Formula & Space group & Case & Method & Remark & Overall reaction energy per removed atom [eV] \\
\hline
α-AlF3(01-12), 5c site & - & reaction Al* + 3 F* + PEt3(g) → Al vacancy + AlF3(PEt3)(g) at a top Al atom (originally bonded to 5 F), 1.92 nm² slab cell & rev-vdW-DF2//r2SCAN+rVV10 & not checked against measurements & 3.15 \\
MnCl2(10-14) surface & - & reaction Mn* + 2 Cl* + PEt3(g) → Mn vacancy + MnCl2(PEt3)(g) at a top Mn atom (originally bonded to 5 Cl), 1.58 nm² slab cell & r2SCAN+rVV10 & not checked against measurements & 1.54 \\
SrF2(111) surface & - & reaction Sr* + 2 F* + 2 Ga(NMe2)3(g) → Sr vacancy + Sr(NMe2)2(g) + 2 GaF(NMe2)2(g) at a top Sr atom (originally bonded to 7 F), 1.29 nm² slab cell & HSE06-D3(BJ)//r2SCAN+rVV10 & r2SCAN+rVV10 missed its lab check on which materials etch & 8.56 \\
fluorinated β-Ga2O3(010) with 11.6 F/nm² & - & reaction Ga* + 3 F* + 2 CF3COOH(g) → Ga vacancy + GaF(CF3COO)2(g) + 2 HF(g) at a top Ga atom (originally bonded to 3 F and 2 O), 1.37 nm² slab cell & r2SCAN+rVV10 & this method missed its lab check on which materials etch; the surface is metastable, as it has a lower form & 4.53 \\
(111)-oriented β-PbF2 surface & - & reaction Pb* + 2 F* + 2 Zn(C2H5)2(g) → Pb vacancy + Pb(C2H5)2(g) + 2 ZnF(C2H5)(g) at a top Pb atom (originally bonded to 7 F), 1.35 nm² slab cell & HSE06-D3(BJ)//r2SCAN+rVV10 & r2SCAN+rVV10 missed its lab check on which materials etch; may include a rearrangement of the surface; the vacancy's form may be peculiar to r2SCAN+rVV10 & 3.67 \\
bulk ZrO2 & P21/c & etch reaction ZrO2(s) + 4 Htfac(g) → Zr(tfac)4(g) + 2 H2O(g) (tfac = trifluoroacetylacetonate) & HSE06-D3(BJ)//r2SCAN+rVV10 & only r2SCAN+rVV10 has a lab check's verdict & 0.04 \\
GaF3(01-12) at its fivefold site & - & reaction Ga* + 3 F* + 3 Hdmae(g) → Ga vacancy + Ga(dmae)3(g) + 3 HF(g) (dmae = 2-dimethylaminoethoxide) at a top Ga atom (originally bonded to 5 F), 2.01 nm² cell & r2SCAN+rVV10 & this method missed its lab check on which materials etch & 3.97 \\
bulk crystalline InF3 & R-3c & etch reaction InF3(s) + Hdmae(g) → InF2(dmae)(g) + HF(g) (dmae = 2-dimethylaminoethoxide) & HSE06-D3(BJ)//r2SCAN+rVV10 & only r2SCAN+rVV10 has a lab check's verdict & 2.47 \\
(100)-oriented β-ZrF4 surface & - & reaction Zr* + 4 F* + Hacnac(g) → Zr vacancy + ZrF3(acnac)(g) + HF(g) (acnac = 4-iminopent-2-en-2-olate) at a top Zr atom (originally bonded to 6 F), 1.54 nm² slab cell & rev-vdW-DF2//r2SCAN+rVV10 & r2SCAN+rVV10 missed its lab check on which materials etch & 2.50 \\
CrF3(01-12) slab at its fivefold-coordinated site & - & reaction Cr* + 3 F* + 2 CH4(g) → Cr vacancy + CrF(CH3)2(g) + 2 HF(g) at a top Cr atom (originally bonded to 5 F), 1.27 nm² slab cell & rev-vdW-DF2//r2SCAN+rVV10 & r2SCAN+rVV10 missed its lab check on which materials etch; includes a rearrangement of the surface; its electronic state is in doubt & 7.96 \\
bulk crystalline MgO & Fm-3m & etch reaction MgO(s) + 2 CH3SH(g) → Mg(SCH3)2(g) + H2O(g) & HSE06-D3(BJ)//r2SCAN+rVV10 & only r2SCAN+rVV10 has a lab check's verdict & 3.37 \\
bulk crystalline Sc2O3 & Ia-3 & etch reaction 1/2 Sc2O3(s) + 3 CH3COOH(g) → Sc(CH3COO)3(g) + 1.5 H2O(g) & HSE06-D3(BJ)//r2SCAN+rVV10 & only r2SCAN+rVV10 has a lab check's verdict & 0.81 \\
bulk crystalline CdF2 & Fm-3m & etch reaction CdF2(s) + HNMe2(g) → CdF(NMe2)(g) + HF(g) & rev-vdW-DF2//r2SCAN+rVV10 & only r2SCAN+rVV10 has a lab check's verdict & 3.04 \\
SnF4(001) surface & - & reaction Sn* + 4 F* + 4 HCOOH(g) → Sn vacancy + Sn(HCOO)4(g) + 4 HF(g) at a top Sn atom (originally bonded to 6 F), 1.65 nm² slab cell & r2SCAN+rVV10 & this method missed its lab check on which materials etch & 4.00 \\
a-HfOF2 & - & reaction Hf* + 4 F* + 3 Zn(C2H5)2(g) → Hf vacancy + HfF(C2H5)3(g) + 3 ZnF(C2H5)(g) at a top Hf atom (originally bonded to 6 F), 1.39 nm² slab cell & RPBE//r2SCAN+rVV10 & r2SCAN+rVV10 missed its lab check on which materials etch; one site of one small amorphous model & 4.39 \\
rutile SnO2(110) fluorinated to a coverage of 9.3 F atoms/nm² & - & reaction Sn* + 4 F* + SiI4(g) → Sn vacancy + SnF3I(g) + SiFI3(g) at a top Sn atom (originally bonded to 5 O and 1 F), 1.29 nm² slab cell & HSE06-D3(BJ)//r2SCAN+rVV10 & r2SCAN+rVV10 missed its lab check on which materials etch; sensitive to the slab's thickness & 4.50 \\
bulk crystalline ZnF2 & P42/mnm & etch reaction ZnF2(s) + Hdmae(g) → ZnF(dmae)(g) + HF(g) (dmae = 2-dimethylaminoethoxide) & rev-vdW-DF2//r2SCAN+rVV10 & only r2SCAN+rVV10 has a lab check's verdict & 1.91 \\
MgF2(110) surface & - & reaction Mg* + 2 F* + Htfac(g) → Mg vacancy + MgF(tfac)(g) + HF(g) (tfac = trifluoroacetylacetonate) at a top Mg atom (originally bonded to 5 F), 1.58 nm² slab cell & HSE06-D3(BJ)//r2SCAN+rVV10 & r2SCAN+rVV10 missed its lab check on which materials etch & 5.06 \\
CuCl2(001) surface & - & reaction Cu* + 2 Cl* + Htfac(g) → Cu vacancy + CuCl(tfac)(g) + HCl(g) (tfac = trifluoroacetylacetonate) at a top Cu atom (originally bonded to 4 Cl), 1.67 nm² slab cell & RPBE//r2SCAN+rVV10 & r2SCAN+rVV10 missed its lab check on which materials etch; a lower magnetic state may exist; its electronic state is in doubt & 1.22 \\
bare NiO(100) & - & reaction Ni* + 2 HCl(g) + CO(g) → Ni vacancy holding 2 H + NiCl2(CO)(g) at a top Ni atom (originally bonded to 5 O), 1.38 nm² cell & r2SCAN+rVV10 & not checked against measurements; another spin state is close in energy & -0.19 \\
solid iron & Im-3m & etch reaction Fe(s) + 2 HCl(g) + 2 pyridine(g) → FeCl2(py)2(g) + H2(g) (py = pyridine) & rev-vdW-DF2//r2SCAN+rVV10 & only r2SCAN+rVV10 has a lab check's verdict & -1.42 \\
bulk LaF3 & P-3c1 & etch reaction LaF3(s) + 3 H2O(g) → La(OH)3(g) + 3 HF(g) & r2SCAN+rVV10 & - & 6.77 \\
(100)-oriented CoO with a clean surface & - & reaction Co* + 2 Hacnac(g) → Co vacancy holding 2 H + Co(acnac)2(g) (acnac = 4-iminopent-2-en-2-olate) at a top Co atom (originally bonded to 5 O), 1.42 nm² slab cell & rev-vdW-DF2//r2SCAN+rVV10 & r2SCAN+rVV10 missed its lab check on which materials etch; a structure isn't fully relaxed; another spin state is close in energy; its electronic state is in doubt & -1.70 \\
fluorinated bixbyite Y2O3(111) with 3.1 F/nm² & - & reaction Y* + 3 F* + 2 HNMe2(g) → Y vacancy + YF(NMe2)2(g) + 2 HF(g) at a top Y atom (originally bonded to 3 O and 3 F), 1.94 nm² slab cell & r2SCAN+rVV10 & this method missed its lab check on which materials etch & 11.60 \\
β-ZrF4(100) with one ZrF4 adunit & - & reaction Zr* + 4 F* + 2 HCOOH(g) → ZrF2(HCOO)2(g) + 2 HF(g) at the added Zr atom (originally bonded to 6 F), 1.54 nm² slab cell & rev-vdW-DF2//r2SCAN+rVV10 & r2SCAN+rVV10 missed its lab check on which materials etch & 1.86 \\
bulk crystalline GeO2 & P42/mnm & etch reaction GeO2(s) + 4 Hacac(g) → Ge(acac)4(g) + 2 H2O(g) & RPBE//r2SCAN+rVV10 & only r2SCAN+rVV10 has a lab check's verdict & 1.70 \\
YF3(010) with one added YF3 unit & - & reaction Y* + 3 F* + Sn(acac)2(g) → YF2(acac)(g) + SnF(acac)(g) at the added Y atom (originally bonded to 6 F), 1.66 nm² cell & r2SCAN+rVV10 & this method missed its lab check on which materials etch & 2.44 \\
CoF2(110) surface & - & reaction Co* + 2 F* + 2 Al(CH3)3(g) → Co vacancy + Co(CH3)2(g) + 2 AlF(CH3)2(g) at a top Co atom (originally bonded to 5 F), 1.25 nm² slab cell & RPBE//r2SCAN+rVV10 & r2SCAN+rVV10 missed its lab check on which materials etch; its electronic state is in doubt & 0.68 \\
bulk crystalline PdCl2 & Pnnm & etch reaction PdCl2(s) + C2H6(g) → PdCl(C2H5)(g) + HCl(g) & r2SCAN+rVV10 & - & 2.92 \\
fluorinated anatase TiO2(101) (10.3 F nm⁻²) & - & reaction Ti* + 4 F* + 3 H(Me2amd)(g) → Ti vacancy + TiF(Me2amd)3(g) + 3 HF(g) (Me2amd = N,N'-dimethylacetamidinate) at a top Ti atom (originally bonded to 4 O and 2 F), 1.16 nm² slab cell & HSE06-D3(BJ)//r2SCAN+rVV10 & r2SCAN+rVV10 missed its lab check on which materials etch & 5.36 \\
MgCl2(10-14) surface & - & reaction Mg* + 2 Cl* + dmpe(g) → Mg vacancy + MgCl2(dmpe)(g) (dmpe = 1,2-bis(dimethylphosphino)ethane) at a top Mg atom (originally bonded to 5 Cl), 1.56 nm² slab cell & RPBE//r2SCAN+rVV10 & not checked against measurements & 0.61 \\
bulk crystalline LaCl3 & P63/m & etch reaction LaCl3(s) + N2H4(g) → LaCl3(N2H4)(g) & HSE06-D3(BJ)//r2SCAN+rVV10 & only r2SCAN+rVV10 has a lab check's verdict & 2.37 \\